DFT results

formula & symmetry & system & functional & remark & result \\
\hline
SrMgB2O5 & P21/c & (100) surface, ending in O over O and MgB & DFT (r2SCAN) & - & out-of-plane displacement of outer oxygen atoms (positive away from the slab centre) 0.04 angstrom \\
ordered Ga₀.₂₅Al₀.₇₅As & P4̄3m & (210) surface, terminated by Ga (out of GaAl) over a half layer of As, a half layer of Al and 2 As, from the bulk band edges & DFT (r2SCAN) & - & VBM depth below vacuum 5.2 eV \\
Sc2TeSe2 & Immm & (011) surface, ending in Se over Sc & r²SCAN+rVV10 & - & calculated forbidden gap width at the crystal surface 0.90 eV \\
Ti₈CN₇ & Fm3̄m & dilute Ta at the Ti position & DFT (r2SCAN) & - & dissolution enthalpy under solute-saturated conditions 0.61 eV; ΔV 2.7 Å³ per solute atom \\
Ir₁₋ₓCoₓ (x = 0.254) & Fm3̄m & statistically disordered mixed crystal & DFT (r2SCAN) & - & average NN distance d(Ir–Ir) 2.69 angstrom; average first-neighbour Ir–Co interatomic distance 2.66 angstrom; average NN distance d(Co–Co) 2.63 angstrom \\
Zn₄O₃S & I4̄2m & (001) surface, terminated by a half layer of Zn over OS, from the bulk band edges & hybrid DFT (HSE06) & - & VBM depth below vacuum 6.3 eV \\
gallium(III) sulfide & Imm2 & (100) surface, terminated by Ga₂S₃ over Ga₂S₃ & DFT (r2SCAN) & - & γ_surf 0.4 J m⁻² \\
HfSnO₄ & Cmmm & (010) surface, terminated by O over HfSnO₂ & DFT (r2SCAN) & - & out-of-plane displacement of outer oxygen atoms (positive away from the slab centre) 0.06 angstrom \\
beta-ZrSi & Cmcm & (001) surface, ending in ZrSi over ZrSi & DFT (r2SCAN) & - & directionally averaged tensile surface stress 1.7 N/m \\
AgMgAlF6 & P-31c & (10-10) surface, ending in half a plane of Ag over 2 F & DFT (r2SCAN) & - & out-of-plane displacement of outer silver atoms (positive away from the slab centre) 0.48 angstrom \\
stibioclaudetite (SbAsO₃) & P2₁/c & N at the O position, site 4e at 0.35 0.64 0.45 & r²SCAN+rVV10 with HSE06 band edges & further charges may be stable & FWHM at 300 K of the luminescence from electron capture by a centre of charge 0 0.52 eV \\
CdSe₁₋ₓSₓ (x = 0.371) & F4̄3m & statistically disordered mixed crystal & r²SCAN+rVV10 & - & heat of formation -0.7 eV/atom \\
Ge₃SeS₂ & P2₁/m & As at the Ge position, site 2e at 0.34 0.25 0.83 & hybrid DFT (HSE06) & further charges may be stable & transition level (+1/-1) above E_v 0.70 eV; transition level (+1/-1) below E_c 0.19 eV \\
Ba(NO3)Cl & Pnma & S on Cl's site & r²SCAN with HSE06 band edges & - & triple donor level (+3/+2) above E_v 0.47 eV; triple donor level (+3/+2) below E_c 4.43 eV; double donor level (+2/+1) above E_v 0.94 eV; double donor level (+2/+1) below E_c 3.96 eV; donor level (+1/0) above E_v 2.40 eV; donor level (+1/0) below E_c 2.50 eV \\
SnMoO₄ & I4₁md & neutral O vacancy defect, site 8b at 0 0.19 0.25, O-rich & DFT (r2SCAN) & - & E_f (unrelaxed) 4.83 eV; ΔM_net 0.0 Bohr magnetons \\
SrPdSnGe₂ & I4mm & (001) surface, terminated by a half layer of Sr over Sn & DFT (r2SCAN) & - & work function Φ 3.0 eV \\
SrBiS₂F & P4/nmm & (100) surface, terminated by SrBiS₂F over SrBiS₂F, from the bulk band edges & r²SCAN+rVV10 & - & conduction band minimum below the vacuum level 3.9 eV \\
monoclinic ZrO2 & P21/c & Ca on Zr's site next to Ca on Zr's site & PBE0 & the host may rearrange around Ca_Zr–Ca_Zr(0); the host may rearrange around Ca_Zr(0) & binding energy for Ca_Zr (q = 0) + Ca_Zr (q = 0) ⇌ (Ca_Zr-Ca_Zr) (q = 0) (positive = bound) 0.28 eV \\
CrMoO4F & P4/nmm & (100) surface, ending in O over CrMoO2F, from the bulk band edges & r²SCAN+U & - & VBM depth below vacuum 7.6 eV \\
double perovskite barium manganese tungstate & Fm3̄m & (111) surface, terminated by a half layer of Mn over BaO₃, from the bulk band edges & r²SCAN+U & - & VBM depth below vacuum 3.5 eV \\
CuP₂Se & Pbca & N at the Se position & r²SCAN+rVV10 with HSE06 band edges & - & spectral width of the emission at T = 300 K (h⁺ capture, initial q = -1) 0.18 eV \\
ZnInAsTe & R3m & O at the As position, in the growth that favours it most & r²SCAN+rVV10 with HSE06 band edges & - & defect formation enthalpy with the Fermi energy at midgap 1.61 eV \\
LiBeP & P4/nmm & (100) surface, terminated by a half layer of LiBeP over LiBeP & DFT (r2SCAN) & - & energy of filled surface states above the top of the valence band 0.51 eV; energy of the lowest unoccupied surface state below the CBM 0.24 eV; directionally averaged tensile surface stress 0.2 N/m \\
Cs₃B₆H₁₂Se₄Br & P6₃mc & antisite B on the Se sublattice & DD-RSH-CAM & - & triple acceptor level (-2/-3) above E_v 7.09 eV; triple acceptor level (-2/-3) below E_c 0.04 eV \\
Sr₂Zn₄InGe₃ & P4̄m2 & (001) surface, terminated by Sr over Ge and, on the other side, terminated by Zn over InGe & DFT (r2SCAN) & - & surface energy averaged over both terminations 0.98 J m⁻²; mean direction-averaged surface stress (tensile positive) -0.3 N/m \\
Mg₃Nb₂O₈ & C2/m & (201̄) surface, terminated by Mg₂O₂ over O, from the bulk band edges & DFT (r2SCAN) & - & conduction band minimum below the vacuum level 1.5 eV \\
CeCu2Ge2 & I4/mmm & (103) surface, ending in Cu over Ge & DFT (r2SCAN) & - & out-of-plane displacement of outer copper atoms (positive away from the slab centre) -0.44 angstrom \\
BaFe₂(P₂O₇)₂ & P1̄ & (001) surface, terminated by O over PO, from the bulk band edges & hybrid DFT (HSE06) & - & conduction band minimum below the vacuum level 6.7 eV \\
Rb₂(OH)Br & P2₁/m & H interstitial, in the growth that favours it most & r²SCAN+rVV10 with HSE06 band edges & - & formation energy E_f of the defect with charge +1 for a Fermi level at the top of the valence band -1.80 eV; formation energy E_f of the defect with charge 0 for a Fermi level at the top of the valence band 1.69 eV; formation energy E_f of the defect with charge -1 for a Fermi level at the top of the valence band 6.00 eV \\
MgHg₂Te₃ & Cc & - & r²SCAN+rVV10 & - & calculated smallest same-k valence-to-conduction gap with SOC 0.43 eV \\
BaMgO₂ & Cmcm & antisite Ba on the Mg sublattice & r²SCAN with HSE06 band edges & - & N_unpaired (q = +1) 1; N_unpaired (q = 0) 0.00 \\
Cu₂MoO₄ & Fddd & (111) surface, terminated by a half layer of Cu over CuO₃, from the bulk band edges & DFT (r2SCAN) & - & VBM depth below vacuum 5.4 eV \\